Computed values

rutile SnO2 (space group P42/mnm), Cu on Sn's site, charge 0, spin 3/2, about C2v symmetry, nucleus: Cu with 6 O at 1.92 to 2.08 Å, part of the defect and with the most spin by HSE06 (remark: transition-metal guests' couplings missed their lab check; the ground state is unsure; much of the isotropic part may be the PAW potential's error; the orbital term is left out, and may be large) -> principal value of A(⁶³Cu) closest to zero -184 MHz, intermediate-magnitude principal value of the ⁶³Cu hyperfine tensor -193 MHz, ⁶³Cu hyperfine A-tensor eigenvalue with the largest absolute value -227 MHz, ⁶³Cu Fermi contact term due to core polarisation -113 MHz